DFT results

Within PBEsol+SOC, the (001) surface of FeAs4 (space group C2/m) (4.6 Å thick) is found to have a magnetic moment of 0.19 μB/atom.
GaFe5V4 (space group P4/mmm) was studied in r2SCAN (remark: doubtful), where its magnetic moment equals 0.50 μB/atom.
The (110) surface of CuAgSc4 (space group P4/mmm) (9.1 Å thick) was studied in HISS, where its magnetic moment equals 0.11 μB/atom.
Within HSE06, MnCo3Ni3 (space group P63/m) is found to have a magnetic moment of 1.66 μB/atom.
Within r2SCAN, a film, in (010) orientation, of Cu3GeO4 (thickness ≈ 11 Å, indices referred to the ordered cell, S substituted for the outermost O) is found to have a magnetic moment of 0.06 μB/atom.
The (11-20) surface of FeRaLiF6 (space group P312) (5.3 Å thick) was studied in PBEsol, where its magnetic moment equals 0.56 μB/atom.
Within PBEsol, the (100) surface of Rh4CoNi5 (space group C2/m) (19.1 Å film) is found to have a magnetic moment of 0.70 μB/atom.
The (11-20) surface of RhTaBaO6 (space group P312) (5.3 Å thick) was studied in PBEsol, where its magnetic moment equals 0.00 μB/atom.
The (101) surface of Fe2CaSi2 (space group I4/mmm) (7.2 Å thick) was studied in HSE12s, where its magnetic moment equals 1.02 μB/atom.
Within r2SCAN+D3(BJ), Mo2VNbSe6Te2 (space group Imm2) is found to have a magnetic moment of 0.16 μB/atom.
Cu2Ag3Co (space group C2/m) was studied in r2SCAN, where its magnetic moment equals 0.32 μB/atom.
Within PBEsol, the (100) surface of NiCo2Rh (space group I4/mmm) (3.6 Å thick) is found to have a magnetic moment of 1.42 μB/atom.
Within HSE06, the (110) surface of ZnPt2Fe (space group P4/mmm) (5.9 Å thick) is found to have a magnetic moment of 0.96 μB/atom.
Within r2SCAN, a film, in (110) orientation, of CrMo (≈10 Å thick, Cr → Fe substitution at the outermost Cr sites) (remark: doubtful) is found to have a magnetic moment of 0.47 μB/atom.
Within PBEsol, the (001) surface of CuNi2 (space group C2/c) (6.1 Å thick) is found to have a magnetic moment of 0.37 μB/atom.
Within r2SCAN+D3(BJ), a nanosheet of DySBr (space group Pmmn) (layer count 1) is found to have a magnetic moment of 1.67 μB/atom.